r²SCAN+rVV10 gives Na(110) on Mo-ended Mo2B(001) (CuAl2 structure) an interfacial work of separation of 1.56 J/m2, a Wad (capped at 2γ_metal) of 0.53 J/m2, an angle of contact of 0 deg and a metal–substrate distance of 2.78 angstrom.